At the rVV10 level, MnSnS4 in P2/m shows a density of states within about 0.2 eV of the Fermi energy of 0.174 states/eV per atom, a near-E_F spin polarization of -17.08 %, an arithmetic mean of the Voigt and Reuss shear moduli of 22.22 GPa, an isotropic Young's modulus in the Voigt–Reuss–Hill (VRH) scheme of 56.69 GPa, a highest spin moment of any atom of 2.836 Bohr magnetons and a Hill-averaged Poisson ratio of 0.275. According to r2SCAN+SOC, Cu2ZnSnSe3Te in Cm, no. 8 (-1.2% biaxial strain parallel to (001)) has a density of states within about 0.2 eV of the Fermi energy of 0.035 states/eV per atom. According to r2SCAN+D3(BJ), NbMoS3Se in P3m1, no. 156 has a density of states within about 0.2 eV of the Fermi energy of 0.480 states/eV per atom. At the SOGGA level, ordered AlP0.75Sb0.25 in R3m, no. 160 (uniaxial [0001] strain of +2.4%) shows a density of states within about 0.2 eV of the Fermi energy of 0.093 states/eV per atom, a strain energy per atom of 4.908 meV/atom and a uniaxial stress (tension positive) of 2.921 GPa.